Calculated properties

formula; symmetry; theory; result
Y3Au7In2; P-3m1; DFT-r2SCAN; "shear modulus of elasticity 14 GPa; Young's modulus E 40 GPa"
K2NiPdF6; P4/mmm; DFT-HSE06; "maximum magnetic moment on an individual atom 1.73 μB; saturation magnetization 0.00 T"
LiAgCl2; P63mc; r²SCAN+rVV10; formation enthalpy -1.37 eV/atom
SrGaBO4; I-4; DFT-r2SCAN; "mass per unit volume 4.50 g/cm³; energy relative to competing phases 146 meV atom⁻¹; energy of cohesion 5.72 eV/atom"
Cs3KO2; R-3m; DFT-r2SCAN; mean atomic volume 33.2 Å³/atom
Lu(SeO3)F; P21/m; DFT-r2SCAN; "mass per unit volume 5.52 g/cm³; energy relative to competing phases 4 meV atom⁻¹; energy of cohesion 5.22 eV/atom"
BaMn(CO3)F2; P63/m; r²SCAN+U; total magnetic moment per atom 0.00 Bohr magnetons per atom
Fe3O5(OH); Cmc21; r²SCAN+U; mean atomic volume 11.2 Å³/atom